When an I atom (bonded to C, and to 2 Mo of the surface) of intact adsorbed EtI on Mo(110) surface with a 1/2 ML (2×1) oxygen overlayer in threefold sites (coverage 0.89 per nm²) is calculated with RPBE ΔSCF on r²SCAN+rVV10 geometries (remark: its lab check passed, but had no case like this), the binding energy of the I 3d5/2 photoemission line (zero at the Fermi level, calibrated using one measured line) is 620.54 eV.

We ran DFT (r2SCAN) on a freestanding (111) thin film (t = 0.62 nm) of NiSi2 in Fm-3m, No. 225 (6 atomic layers, both faces Si-terminated and cut 0.78 Å above the next Ni layer, with 8 N atoms/nm² adsorbed in an ordered layer on the top face, 300 K, current along [1-21]) (remark: not checked against measurements; the adsorbed layer is unstable against desorbing as molecules) and found that its ballistic conductance per unit width at E − EF = -0.2 eV is 4.86 G₀/nm, its ballistic conductance per unit width at E − EF = -0.1 eV is 4.53 G₀/nm, its ballistic conductance per unit width at E − EF = +0.1 eV is 4.16 G₀/nm and its ballistic conductance per unit width at E − EF = +0.2 eV is 3.97 G₀/nm.

When a Zn atom (bonded to 4 O; 3.85 Å from the defect) at interstitial H (charge -1; as H on metal; nearest metals Zn at 1.6 Å, In at 2.0 Å, Zn at 3.2 Å, Zn at 3.3 Å and In at 3.7 Å) in low-density non-crystalline InGaZnO4 (mass density 5.53 g/cm³) is calculated with DFT (r2SCAN) (remark: such values missed their lab check; a learned potential made the glass; usually not the lowest form at this charge), the C_Q(⁶⁷Zn) is -32.9 MHz and the electric-field-gradient (EFG) asymmetry η is 0.89.

We ran DFT (r2SCAN) on a Mo vacancy in a stack of amorphous Al2O3 between Mo(110) electrodes (in the electrode's outer plane at interface 1, at a site bonded to 3 Al + 10 Mo, 8.9×10¹³ per cm²) (remark: one site in one model; the defect moves or rebonds away from this site; includes a wider rearrangement of the stack; not checked against measurements) and found that its formation energy at the electrode's Fermi level (against bcc Mo) is 0.91 eV.